Simulation summary

α-cristobalite SiO2(101) with 4.9 single silanols per nm², band of the symmetric In-O stretch of OH bonded to In (mixed with the bend of OH bonded to In and Si; one mode per cell) at the reacting site before the step In-O-H* + HfCl4 → In-O-HfCl3* + HCl (earlier: InMe3 binds at O-H and loses Me as CH4, then H2O replaces the grafted group's Me with OH, releasing CH4 (twice)), 1.6 nm² cell | rev-vdW-DF2 (remark: not checked against measurements; less sure, as it couples to atoms that were held) | per-cell infrared absorption intensity for light polarized normal to the surface: 6.8 km/mol